First-principles data

Formula, Case, Functional, Diagonal element of the isotropic on-site force-constant matrix of Ge [eV/Å²]
zinc blende ZnSe, "Ge replacing Zn, neutral", DFT-r2SCAN, 6.4